At the r2SCAN, with independent particles level, Ti₂CAs [P6₃/mmc] shows an extinction coefficient k of the film at 193 nm of 2.18, a film refractive index at 193 nm of 1.65 and a thickness giving an optical density (OD) of 3 at a wavelength of 193 nm of 49 nm. At the r2SCAN, with independent particles level, AcHg₆ [P4/mmm] shows an extinction coefficient k of the film at 193 nm of 1.21 and a film refractive index at 193 nm of 0.93. At the r2SCAN, with independent particles level, Ba2Bi3 [Immm] shows an extinction coefficient k of the film at 193 nm of 1.71 and a film refractive index at 193 nm of 0.96. At the r2SCAN with the gap of HSE06, with independent particles level, CdGaO(BO₃) [Ccc2] shows an extinction coefficient k of the film at 193 nm of 0.27 and a film refractive index at 193 nm of 1.96. According to r2SCAN with the gap of HSE06, with independent particles, CaB₂C₂ [I4/mcm] has an extinction coefficient k of the film at 193 nm of 0.65 and a film refractive index at 193 nm of 2.19. At the r2SCAN, with independent particles level, ZrAuGa [P-6m2] shows an extinction coefficient k of the film at 193 nm of 2.45 and a film refractive index at 193 nm of 1.65. At the r2SCAN with the gap of HSE06, with independent particles level, CdAl4As4S [Cm] shows an extinction coefficient k of the film at 193 nm of 2.64 and a film refractive index at 193 nm of 1.88. At the r2SCAN, with independent particles level, MnPtZn₂ [Fm-3m] shows an extinction coefficient k of the film at 193 nm of 1.97, a film refractive index at 193 nm of 1.59 and a thickness giving an optical density (OD) of 3 at a wavelength of 193 nm of 55 nm. At the r2SCAN with the gap of HSE06, with independent particles level, Mg₃NiO₄ [R-3m] shows an extinction coefficient k of the film at 193 nm of 0.04 and a film refractive index at 193 nm of 1.95. According to r2SCAN, with independent particles, NaMn₂Ge₂ [I4/mmm] has an extinction coefficient k of the film at 193 nm of 2.01 and a film refractive index at 193 nm of 1.46. According to r2SCAN with the gap of HSE06, with independent particles, orthorhombic CaTiO3 [Pnma] has an extinction coefficient k of the film at 193 nm of 1.56 and a film refractive index at 193 nm of 1.76. According to r2SCAN, with independent particles, WMo₃ [Fm-3m] has an extinction coefficient k of the film at 193 nm of 3.33, a film refractive index at 193 nm of 1.05 and a thickness giving an optical density (OD) of 3 at a wavelength of 193 nm of 33 nm.